Simulation summary

Compound	Symmetry	Theory	low-frequency dielectric constant
hexagonal Ba₃As₂P	P6̄2m	r2SCAN and r2SCAN+rVV10	13.0